clean GaN(000-1)-(2×2) with Ga adatoms, neutral Sc atom on Ga's site, 1.05 nm² surface cell; r2SCAN+rVV10; Bader charge of the Sc atom (in an adatom's place) 1.83 e; Sc Bader charge, second atomic layer 1.97 e; Bader charge of Sc in layer 4 1.90 e; q_Bader(Sc), sixth atomic layer 1.90 e
HfZrO4 (space group P-1), Sc on Hf's site, an ordered alloy; r2SCAN (remark: this charge state isn't settled); Bader charge of the Sc atom in charge state +2 2.10 e